crystal; space group; system; theory; remark; result
MgZnSe2; P-4m2; interstitial Ni, an ordered alloy; r2SCAN+rVV10; a lower state may be missing; "number of unpaired electrons in the +2 charge state 2; number of unpaired electrons in the +1 charge state 1; number of unpaired electrons in the 0 charge state 0.0; m_loc(Ni), q = +2, PAW-sphere projection 1.36 μB; m_loc(Ni), q = +1, PAW-sphere projection 0.80 μB"
zinc-blende InSb; F-43m; Mn on In's site; r2SCAN+rVV10; -; "number of unpaired electrons in the -1 charge state 5; m_loc(Mn), q = -1, PAW-sphere projection 4.27 μB"
wurtzite zinc monoxide; P63mc, hexagonal; C atom occupying an O lattice site (CO); DFT (r2SCAN); the spin is unsure; number of unpaired electrons in the +6 charge state 0.0
galena (lead monosulfide); Fm-3m, cubic; Sn atom occupying a S lattice site (SnS); r2SCAN+rVV10; "a lower state may be missing; the spin is unsure"; "number of unpaired electrons in the -1 charge state 1; number of unpaired electrons in the -2 charge state 0.0; m_loc(Sn), q = -1, PAW-sphere projection 0.16 μB"
ordered Sc0.125Al0.875N; Cm, monoclinic; Ir atom occupying an Al lattice site (IrAl), ordered-alloy cell, site 2a, N coordination number 4, mean interatomic distance to these N atoms 1.91 Å; DFT (r2SCAN); the spin is unsure; "number of unpaired electrons in the +3 charge state 1; number of unpaired electrons in the +2 charge state 0.0; number of unpaired electrons in the +1 charge state 1; number of unpaired electrons in the -2 charge state 2; number of unpaired electrons in the -3 charge state 1; number of unpaired electrons in the -4 charge state 0.0"
ZnTe; F-43m; Ir on Zn's site; r2SCAN+rVV10; the spin is unsure; "number of unpaired electrons in the +2 charge state 1; number of unpaired electrons in the -1 charge state 2; number of unpaired electrons in the -2 charge state 1; m_loc(Ir), q = +2, PAW-sphere projection 0.51 μB; m_loc(Ir), q = -1, PAW-sphere projection 1.12 μB; m_loc(Ir), q = -2, PAW-sphere projection 0.59 μB"
cubic Sc2O3; Ia-3; Ni on Sc's site, on the 8a site with 6 O neighbours at a mean 2.12 Å; DFT (r2SCAN); -; "number of unpaired electrons in the +1 charge state 0.0; number of unpaired electrons in the 0 charge state 1; number of unpaired electrons in the -1 charge state 2; number of unpaired electrons in the -3 charge state 0.0; m_loc(Ni), q = 0, PAW-sphere projection 0.91 μB; m_loc(Ni), q = -1, PAW-sphere projection 1.67 μB"
silicon carbodiimide nitride; Aea2, orthorhombic; Ta in an interstitial position (Ta(i)); DFT (r2SCAN); "the spin is unsure; a lower state may be missing"; "number of unpaired electrons in the -3 charge state 0.0; m_loc(Ta), q = +4, PAW-sphere projection 0.59 μB; m_loc(Ta), q = +2, PAW-sphere projection 0.67 μB"
lead zirconate titanate 50/50; R3m, rhombohedral; Mn atom occupying a Ti lattice site (MnTi); DFT (r2SCAN); -; "number of unpaired electrons in the 0 charge state 3; number of unpaired electrons in the -1 charge state 4; number of unpaired electrons in the -2 charge state 5; m_loc(Mn), q = 0, PAW-sphere projection 2.79 μB; m_loc(Mn), q = -1, PAW-sphere projection 3.67 μB; m_loc(Mn), q = -2, PAW-sphere projection 4.45 μB"
magnesium aluminium oxide spinel; Fd-3m, cubic; Zr atom occupying a Mg lattice site (ZrMg); DFT (r2SCAN); the spin is unsure; "number of unpaired electrons in the +2 charge state 0.0; number of unpaired electrons in the +1 charge state 1; number of unpaired electrons in the 0 charge state 2; m_loc(Zr), q = +1, PAW-sphere projection 0.74 μB; m_loc(Zr), q = 0, PAW-sphere projection 1.32 μB"
ordered AlSb0.125As0.875; F-43m, cubic; Re atom occupying an Al lattice site (ReAl), ordered alloy, 16e Wyckoff site, mixed As3Sb1 coordination shell, average bond length 2.49 Å; DFT (r2SCAN); the spin is unsure; "number of unpaired electrons in the +2 charge state 2; number of unpaired electrons in the 0 charge state 0.0; m_loc(Re), q = +2, PAW-sphere projection 1.51 μB"
ordered In0.25Al0.75As; P-43m, cubic; C atom occupying an In lattice site (CIn), ordered phase of the alloy; DFT (r2SCAN); -; "number of unpaired electrons in the +1 charge state 0.0; number of unpaired electrons in the 0 charge state 1; number of unpaired electrons in the -1 charge state 0.0; m_loc(C), q = 0, PAW-sphere projection 0.13 μB"